Q: What does RPBE give for a Si dangling bond (backed by three Si, a centre of the Pb family) near the interface of HfO2/SiO2/Si(110) (0.9 Å into the Si from interface 1, the upper (110) face of Si against SiO2, total charge 0, reaction: Si• + H2 → Si-H + H) (remark: one path at one site in one model; the same calculation in HSE06 missed its lab check)?
A: The asymptotic reaction energy (separated reactants to separated products) is 1.83 eV.

Task: estimate the r2SCAN+rVV10 result for a Ge dangling bond (backed by two Si and one Ge) near the interface of SiO2 on relaxed Si0.5Ge0.5(001) (1.4 Å into the Si0.5Ge0.5 from interface 1, total charge 0, reaction: Ge• + H2 → Ge-H + H) (remark: one path at one site in one model; the same calculation in HSE06 missed its lab check).
Answer: asymptotic reaction energy (separated reactants to separated products) 1.54 eV

Q: What does LC-ωPBE give for a dangling bond on a Si atom back-bonded to two Si atoms and one Ge atom near the interface of nitrided SiO2 with Si0.75Ge0.25(110) pseudomorphically strained to Si (0.6 Å into the Si0.75Ge0.25 from interface 1, total charge 0, reaction: Si• + H2 → Si-H + H) (remark: one path at one site in one model; an end point may not be fully relaxed; the same calculation in HSE06 missed its lab check)?
A: The asymptotic reaction energy (separated reactants to separated products) is 0.96 eV.

Q: What does HISS give for a near-interface Si dangling bond with three N back-bonds at Si3N4/GaN(1-100) (4.5 Å into the amorphous Si3N4 from interface 1, total charge 0, reaction: Si• + H2 → Si-H + H) (remark: one path at one site in one model; not checked against measurements)?
A: The asymptotic reaction energy (separated reactants to separated products) is 0.59 eV.

Q: What does LC-ωPBE give for a Si dangling bond (backed by three C) near the interface of SiO2 on the polar faces of 4H-SiC (0.8 Å into the 4H-SiC from interface 1, the Si face, (0001), of 4H-SiC against SiO2, total charge 0, reaction: Si• + H2 → Si-H + H) (remark: one path at one site in one model; the same calculation in HSE06 missed its lab check)?
A: The asymptotic reaction energy (separated reactants to separated products) is 0.81 eV.